First-principles data

LiTl₃F₆ (space group No. 225); r2SCAN; ρ: 7.97 g/cc; energy above the convex hull of competing phases: 10 meV/atom; energy of cohesion: 3.54 eV atom⁻¹
Mg₅In (space group No. 8); r2SCAN; ρ: 2.83 g/cc; energy above the convex hull of competing phases: 39 meV/atom; energy of cohesion: 1.86 eV atom⁻¹; DOS at the Fermi level: 0.37 per eV per atom